Calculated properties

crystal	space group	method	volume [Å^3/atom]
monoclinic Ta2SnTe6	C2/m	rVV10	30